According to r²SCAN, LiKF2 [P4/nmm] has a magnetization M of 0.00 μB per atom. At the r²SCAN level, RuBaKO4 [I4mm] shows a highest magnetic moment on any atom of 1.33 μ_B, a magnetisation μ0M of 0.00 T and a lowest energy among non-FM spin configurations, referenced to FM of -89 meV per magnetic atom.